Computed values

[PET-OMAD-S+D3(BJ) (machine-learned potential)] ZnGeN2 [R3m], -1% uniaxial strain along [0001]: E_strained − E_unstrained = 1.055 meV per atom, uniaxial stress σ (positive in tension) = -2.921 GPa
[PBEsol] LaScTa2O8 [Cm], +1% biaxial strain in the (001) plane: E_strained − E_unstrained = 1.815 meV per atom, avg. in-plane stress (+ = tension) = 2.370 GPa
[PET-OMat-S (machine-learned potential)] L12 Pt3Al, +3% uniaxial strain along [110], other dimensions held: E_strained − E_unstrained = 12.33 meV per atom, uniaxial stress σ (positive in tension) = 8.075 GPa
[PET-OMAD-S (machine-learned potential)] Sc2InN3 [C2/m], +1.5% shear strain between [001] and [010]: E_strained − E_unstrained = 1.151 meV per atom, shear stress component = 2.079 GPa
[PET-OMat-S (machine-learned potential)] Cd2As3I [C2/c], +4.5% biaxial strain in the (001) plane: E_strained − E_unstrained = 22.52 meV per atom, avg. in-plane stress (+ = tension) = 2.571 GPa
[PBEsol] Sn2ZrPtS4Se4, 2D sheet, +3% uniaxial strain in its plane, at right angles to a shortest lattice vector, other dimensions held: E_strained − E_unstrained = 7.587 meV per atom, uniaxial stress (tension positive) = 2.013 N/m
[MACE-MPA-0+D3(BJ) (machine-learned potential)] InGaSSe [P3m1], +2.4% biaxial strain in the (0001) plane: E_strained − E_unstrained = 9.094 meV per atom, avg. in-plane stress (+ = tension) = 2.248 GPa
[PET-OMat-S (machine-learned potential)] Ca3Pb [Pm-3m], +2% biaxial strain in the (110) plane, other dimensions held: E_strained − E_unstrained = 4.898 meV per atom, avg. in-plane stress (+ = tension) = 1.127 GPa
[MACE-MPA-0 (machine-learned potential)] LiCrS2 [C2/m], +1% uniaxial strain along [001], other dimensions held: E_strained − E_unstrained = 0.552 meV per atom, uniaxial stress σ (positive in tension) = 1.087 GPa
[rigid-ion Morse (force field)] MgZn3O4 [R3m], -1% uniaxial strain along [1-100]: E_strained − E_unstrained = 0.339 meV per atom, uniaxial stress σ (positive in tension) = -0.900 GPa
[r²SCAN+D3(BJ)] P-AuBr, -1.2% biaxial strain in the (001) plane: E_strained − E_unstrained = 0.844 meV per atom, avg. in-plane stress (+ = tension) = -0.396 GPa
[SevenNet-l3i5 (machine-learned potential)] rhombohedral CsGeCl3 [R3m], +0.75% uniaxial strain along [1-100]: E_strained − E_unstrained = 0.083 meV per atom, uniaxial stress σ (positive in tension) = 0.104 GPa